Calculated properties

Within r2SCAN+D3(BJ), Zr₃S₄Te₂ (No. 164) (remark: doubtful) is found to have a lattice constant c of 18.59 Å.